[DFT (PBE)] trigonal HfVCrN3 in P3m1, #156, under 4.5 GPa: DOS spin polarization near EF = -4.61 %, max. atomic spin moment ms = 2.365 Bohr magnetons
[DFT (PBE)] In2TaNbP4I4, two-dimensional (2D) nanosheet, in the unit cell of In2TaNbP4Br4 (remark: doubtful): electron affinity = 4.98 eV
[DFT (PBEsol)] Hf5CN4 in I4/mmm, -4.5% uniaxial strain along [110]: density of states N(E) averaged over approximately EF ± 0.2 eV = 0.255 states/eV per atom
[DFT (r2SCAN)] orthorhombic Co4Pt2TiNiAl8 in Imm2, #44: computed band gap = 0.00 eV
[DFT (r2SCAN)] trigonal Ge2SbGaTe5 in P3m1, #156, +1% equibiaxial strain in (0001) (remark: doubtful): density of states N(E) averaged over approximately EF ± 0.2 eV = 0.211 states/eV per atom
[r2SCAN+rVV10] orthorhombic Fe2CoNiB2 in Pma2, #28: computed band gap = 0.00 eV
[DFT (PBEsol)] monoclinic Mg5ZnO6 in C2/m, #12, -2.4% equibiaxial strain in (001): unit-cell edge length a = 15.13 Å, b lattice parameter = 2.915 Å, c lattice constant = 5.227 Å, D_calc = 4.297 g/cm^3, mean nearest-neighbour distance = 2.059 Å, shortest center-to-vertex distance in the Mg coordination polyhedron = 2.052 Å
[DFT (PBE)] monoclinic Ga3Al3N5As in Cm, #8, +1% equibiaxial strain in (010): unit-cell edge length a = 12.45 Å, b lattice parameter = 3.269 Å, c lattice constant = 7.955 Å, D_calc = 4.636 g/cm^3, mean nearest-neighbour distance = 1.992 Å, shortest center-to-vertex distance in the Ga coordination polyhedron = 1.970 Å
[DFT (PBE)] orthorhombic SiC in Pmm2, #25, -1.2% equibiaxial strain in (010): computed band gap = 0.00 eV; vs experiment: unstrained SiC (4H, P63mc): band gap = 3.3 eV (approximate)
[PBE0@PBE] orthorhombic GeF2 in Pnma, #62, +3% equibiaxial strain in (010): computed minimum direct band gap = 6.326 eV
[TPSS] As2Te3, two-dimensional (2D) nanosheet: valence band maximum below the vacuum level = 4.71 eV
[DFT (r2SCAN)] cubic Ba2NiWS6 in Fm-3m, #225: density of states N(E) averaged over approximately EF ± 0.2 eV = 0.317 states/eV per atom
[CHGNet 0.3.0 (machine-learned potential)] hexagonal MgZn2O3 in P6_3mc, #186, +1% equibiaxial strain in (10-10): cell volume per atom = 12.5 Å^3/atom
[HSE06@PBE] orthorhombic In2AlN3 in Cmc2_1, #36, +1.5% equibiaxial strain in (100): computed minimum direct band gap = 1.532 eV
[DFT (PBEsol)] tetragonal SrPbTi2O6 in P4/mmm, #123, in the unit cell of SrPbSn2O6: computed band gap = 1.59 eV; vs experiment: Pb0.5Sr0.5TiO3 (alloy): optical gap = 3.55 eV (film)
[DFT (PBEsol)] monoclinic BeZnSTe in Cm, #8 (remark: doubtful): average electron effective mass = 0.37 m₀
[GLLB-SC] alpha-PbO2-type GeO2 in Pbcn: computed minimum direct band gap = 3.805 eV; vs experiment: GeO2 (rutile, P42/mnm): band gap = 4.6 eV
[PBE+D3] AlGa3O6 in R3: average electron effective mass = 0.27 m₀
[MACE-MPA-0 (machine-learned potential)] Ba2PbSn3O9 in P4/mmm: cell volume per atom = 14.4 Å^3/atom
[DFT (PBEsol)] monoclinic Al2TaNbO8 in Cm, #8, uniaxially strained by +3% along [100]: cell volume per atom = 12.0 Å^3/atom
[DFT (PBEsol)] cubic BaSrRu2O6 in Fm-3m, #225: net magnetization = 0.30 μB/atom
[PBE+D3(BJ)] Mo2Se3Te in P-6m2, P3m1 order with 15% unlike pairs: cell volume per atom = 20.7 Å^3/atom
[AM05] cubic CdHgS2 in F-43m, #216: cell volume per atom = 25.0 Å^3/atom
[DFT (PBE)] GaInAsSb in R3m, at 1 GPa: unit-cell edge length a = 4.358 Å, c lattice constant = 21.34 Å, D_calc = 5.411 g/cm^3, mean nearest-neighbour distance = 2.574 Å, ⟨d⟩ from the In site to its 4 NNs = 2.715 Å